Within r2SCAN, orthorhombic Mg3PdSn (Pmma) is found to have an optical reflectivity R at 450 nm of 71 %, an optical reflectivity R at 550 nm of 69 %, an optical reflectivity R at 633 nm of 69 % and an optical reflectivity R at 650 nm of 69 %.
tetragonal Y2MgGeC (P4/mmm) was studied in r2SCAN, where its optical reflectivity R at 450 nm equals 42 %, its optical reflectivity R at 550 nm equals 48 %, its optical reflectivity R at 633 nm equals 45 % and its optical reflectivity R at 650 nm equals 45 %.
Within r2SCAN, monoclinic Ca3NiC4 (C2/m) is found to have an optical reflectivity R at 450 nm of 27 %, an optical reflectivity R at 550 nm of 27 %, an optical reflectivity R at 633 nm of 24 % and an optical reflectivity R at 650 nm of 26 %.
Within r2SCAN, hexagonal NiCu3 (P63/mmc) is found to have an optical reflectivity R at 450 nm of 60 %, an optical reflectivity R at 550 nm of 62 %, an optical reflectivity R at 633 nm of 64 % and an optical reflectivity R at 650 nm of 65 %.